DFT results

r²SCAN predicts that the (001) surface of BaCdO2 (space group Pnma) (thickness t = 11.9 Å) has a surface energy of 0.9 J m⁻². vdW-DF3-opt1 gives a neutral In vacancy (next to 3 As and 1 P) in In2Ga3P4As (space group Cm) (30-atom cell) a calculated highest occupied to lowest unoccupied eigenvalue gap of 0.000 eV.